Simulation summary

| Crystal | Case | Method | Remark | Base-10 logarithm of the equilibrium fractional coverage of the intact adsorbate at 250 °C, without reactions |
|---|---|---|---|---|
| methyl-terminated amorphous SiO2 with residual OH (2.8 Si-CH3 and 1.4 OH per nm²), a model of SiOCH | RuO4 adsorbed on a full inhibitor layer of butanoic acid (bound by nPrCOOH + OH* → C4H7O2* + H2O; 0.7 per nm²), in-plane cell area 1.45 nm², pressure of the gas 10 Pa | transition-state theory on ωB97M-V//r²SCAN+rVV10 | not checked against measurements; one patch of a glass that a learned potential made; the slab may have a lower form; with estimated vibrations | -8.1 |